| formula | space group | theory | result |
|---|---|---|---|
| orthorhombic La2AgInTe5 | Cmc2_1, No. 36 | r2SCAN+rVV10 | mean Bader charge (Ag) 0.20 e; mean Bader charge (La) 1.73 e; mean Bader charge (In) 0.82 e; mean Bader charge (Te) -0.90 e |
| cubic KSrB12 | Fm-3m, No. 225 | DFT (r2SCAN) | mean Bader charge (K) 0.79 e; mean Bader charge (Sr) 1.55 e; mean Bader charge (B) -0.19 e |
| NaAcMo2O8 | I-4 | DFT (r2SCAN) | mean Bader charge (Na) 0.91 e; mean Bader charge (Ac) 2.42 e; mean Bader charge (Mo) 2.75 e; mean Bader charge (O) -1.10 e |
| monoclinic K2UO2S2 | C2/m, No. 12 | DFT (r2SCAN) | mean Bader charge (K) 0.85 e; mean Bader charge (U) 2.65 e; mean Bader charge (O) -1.03 e; mean Bader charge (S) -1.15 e |
| spinel magnesium thioaluminate | - | DFT (r2SCAN) | mean Bader charge (Mg) 1.68 e; mean Bader charge (Al) 2.37 e; mean Bader charge (S) -1.60 e |
| Ba3Pt4Ga4 | Cmcm | DFT (r2SCAN) | mean Bader charge (Ba) 1.28 e; mean Bader charge (Pt) -1.39 e; mean Bader charge (Ga) 0.43 e |
| monoclinic Mo2OCl8 | C2/m, No. 12 | r2SCAN+U+rVV10 | mean Bader charge (Mo) 2.24 e; mean Bader charge (O) -0.90 e; mean Bader charge (Cl) -0.45 e |
| rhombohedral CaBiRh2O6 | R3, No. 146 | DFT (r2SCAN) | mean Bader charge (Ca) 1.62 e; mean Bader charge (Bi) 2.03 e; mean Bader charge (Rh) 1.44 e; mean Bader charge (O) -1.09 e |
| cubic LiPrPtSn | F-43m, No. 216 | DFT (r2SCAN) | mean Bader charge (Li) 0.85 e; mean Bader charge (Pr) 1.38 e; mean Bader charge (Pt) -1.70 e; mean Bader charge (Sn) -0.53 e |
| trigonal Nb3Mn8Ir | P3m1, No. 156 | DFT (r2SCAN) | mean Bader charge (Nb) 0.76 e; mean Bader charge (Mn) -0.10 e; mean Bader charge (Ir) -1.46 e |
| V3SiN | Cmcm | DFT (r2SCAN) | mean Bader charge (V) 1.03 e; mean Bader charge (Si) -1.35 e; mean Bader charge (N) -1.73 e |
| Sr2Pt5Ge4 | Fmmm | DFT (r2SCAN) | mean Bader charge (Sr) 1.47 e; mean Bader charge (Pt) -0.85 e; mean Bader charge (Ge) 0.33 e |
| orthorhombic YCo2Al8 | Pbam, No. 55 | DFT (r2SCAN) | mean Bader charge (Y) 1.51 e; mean Bader charge (Co) -4.56 e; mean Bader charge (Al) 0.95 e |
| Nd2Re3B6 | C2/c | DFT (r2SCAN) | mean Bader charge (Nd) 1.52 e; mean Bader charge (Re) 0.17 e; mean Bader charge (B) -0.59 e |
| K2MgZr2S6 | C2/m | r2SCAN+rVV10 | mean Bader charge (K) 0.82 e; mean Bader charge (Mg) 1.71 e; mean Bader charge (Zr) 2.23 e; mean Bader charge (S) -1.30 e |
| orthorhombic Mg6Sn3Bi | Cmc2_1, No. 36 | DFT (r2SCAN) | mean Bader charge (Mg) 1.47 e; mean Bader charge (Sn) -2.30 e; mean Bader charge (Bi) -1.92 e |
| orthorhombic Sc4InS2 | Cmcm, No. 63 | DFT (r2SCAN) | mean Bader charge (Sc) 1.36 e; mean Bader charge (In) -1.94 e; mean Bader charge (S) -1.75 e |
| monoclinic NaZnInF4 | P2_1/m, No. 11 | DFT (r2SCAN) | mean Bader charge (Na) 0.91 e; mean Bader charge (Zn) 1.05 e; mean Bader charge (In) 1.22 e; mean Bader charge (F) -0.80 e |
| monoclinic Ag5CuF8 | Cm, No. 8 | r2SCAN+U | mean Bader charge (Ag) 0.86 e; mean Bader charge (Cu) 1.41 e; mean Bader charge (F) -0.71 e |
| hexagonal Sc3NiCu2Zn3 | P-62m, No. 189 | DFT (r2SCAN) | mean Bader charge (Sc) 1.55 e; mean Bader charge (Ni) -0.92 e; mean Bader charge (Cu) -1.27 e; mean Bader charge (Zn) -0.40 e |
| rhombohedral MgPtSc2O6 | R-3, No. 148 | DFT (r2SCAN) | mean Bader charge (Mg) 1.76 e; mean Bader charge (Pt) 1.62 e; mean Bader charge (Sc) 2.08 e; mean Bader charge (O) -1.26 e |
| Sc4AgGaAl2 | R-3m | DFT (r2SCAN) | mean Bader charge (Sc) 1.40 e; mean Bader charge (Ag) -1.43 e; mean Bader charge (Ga) -1.55 e; mean Bader charge (Al) -1.30 e |
| triclinic C10H10ClN3O2S | P-1, No. 2 | r2SCAN+rVV10 | mean Bader charge (C) 0.24 e; mean Bader charge (H) 0.10 e; mean Bader charge (O) -0.52 e; mean Bader charge (N) -0.73 e; mean Bader charge (S) 0.19 e; mean Bader charge (Cl) -0.32 e |
| tetragonal SrMg6Sn2 | P4/mmm, No. 123 | DFT (r2SCAN) | mean Bader charge (Sr) 1.41 e; mean Bader charge (Mg) 0.53 e; mean Bader charge (Sn) -2.29 e |